Computed values

* bare MgO (100) substrate, surface Mg atom (bonded to 5 O, and to F of the adsorbate; 0.1 Å above the adsorbate-free surface's top heavy atom) beside reacted NF3 (split into FN (on Mg and O) and 2 × F (on Mg)), adsorbed at an areal density of 0.71/nm²: r²SCAN+rVV10 (remark: other products may be lower) shortest bond length Mg-O 1.96 Å, longest bond length Mg-O 2.46 Å, bond length Mg-F (to the adsorbate) 2.06 Å